At the r2SCAN meta-GGA level, Ba3TiS5 (I4/mcm) shows a ρ of 4.10 g/cc, an E_hull (compound itself excluded from the hull) of -6 meV atom⁻¹ and a cohesive energy (E_coh) of 5.04 eV per atom.
At the r2SCAN+rVV10 level, Mg8Dy3 (R-3m) shows a ρ of 4.21 g/cc, an E_hull (compound itself excluded from the hull) of 19 meV atom⁻¹ and a total DOS at the Fermi energy of 0.48 per eV per atom.
At the r2SCAN meta-GGA level, CuPd8Sb2 (Immm) shows a ρ of 10.86 g/cc, an E_hull (compound itself excluded from the hull) of 15 meV atom⁻¹, a cohesive energy (E_coh) of 4.12 eV per atom and a total DOS at the Fermi energy of 0.31 per eV per atom.
According to rev-vdW-DF2, SnB2O3F2 (P31m) has a ρ of 4.47 g/cc and an E_hull (compound itself excluded from the hull) of -22 meV atom⁻¹.
According to r2SCAN meta-GGA, Cu2La (P6/mmm) has a ρ of 7.13 g/cc, a cohesive energy (E_coh) of 4.10 eV per atom and a total DOS at the Fermi energy of 0.578 per eV per atom.
According to r2SCAN meta-GGA, L12-ordered Ni3Co has a ρ of 9.16 g/cc, an E_hull (compound itself excluded from the hull) of 29 meV atom⁻¹, a cohesive energy (E_coh) of 4.66 eV per atom and a total DOS at the Fermi energy of 1.27 per eV per atom.
At the r2SCAN meta-GGA level, Ag5Mg2Li5 (C2/m) shows a ρ of 5.11 g/cc, an E_hull (compound itself excluded from the hull) of 20 meV atom⁻¹, a cohesive energy (E_coh) of 2.30 eV per atom and a total DOS at the Fermi energy of 0.29 per eV per atom.
At the r2SCAN meta-GGA level, Al2GeTe (I-42d) shows a ρ of 3.94 g/cc, an E_hull (compound itself excluded from the hull) of -5 meV atom⁻¹ and a cohesive energy (E_coh) of 3.60 eV per atom.
According to r2SCAN+U+rVV10, Mn3CuBr8 (C2/m) has a ρ of 4.59 g/cc and an E_hull (compound itself excluded from the hull) of 23 meV atom⁻¹.
At the r2SCAN meta-GGA level, Sc3GeSe2 (Immm) shows a ρ of 4.90 g/cc, an E_hull (compound itself excluded from the hull) of -20 meV atom⁻¹, a cohesive energy (E_coh) of 5.10 eV per atom and a total DOS at the Fermi energy of 0.31 per eV per atom.
According to r2SCAN meta-GGA, AgGdSb2 (P4/nmm) has a ρ of 8.47 g/cc, an E_hull (compound itself excluded from the hull) of -33 meV atom⁻¹, a cohesive energy (E_coh) of 3.70 eV per atom and a total DOS at the Fermi energy of 0.26 per eV per atom.
According to r2SCAN+U, tetracalcium trialuminate (I-43m) has a ρ of 2.59 g/cc and an E_hull (compound itself excluded from the hull) of 38 meV atom⁻¹. Experimentally, Ca4Al6O13 (I-43m) has a density of 2.5 g/cm³ (sodalite type, single crystal, directly measured density).
At the r2SCAN meta-GGA level, AlCr8Ta3 (P3m1) shows a ρ of 10.18 g/cc, an E_hull (compound itself excluded from the hull) of 148 meV atom⁻¹, a cohesive energy (E_coh) of 4.54 eV per atom and a total DOS at the Fermi energy of 0.51 per eV per atom.
According to r2SCAN+rVV10, La6N5 (C2/m) has a ρ of 6.79 g/cc, an E_hull (compound itself excluded from the hull) of -4 meV atom⁻¹, a cohesive energy (E_coh) of 5.95 eV per atom and a total DOS at the Fermi energy of 0.31 per eV per atom.
According to DFT (PBEsol), BiCuBa (P6_3/mmc) has a ρ of 7.65 g/cc, an E_hull (compound itself excluded from the hull) of 65 meV atom⁻¹ and a total DOS at the Fermi energy of 0.09 per eV per atom.
At the r2SCAN+U level, Mn7F16 (R-3) shows a ρ of 3.64 g/cc and an E_hull (compound itself excluded from the hull) of 30 meV atom⁻¹.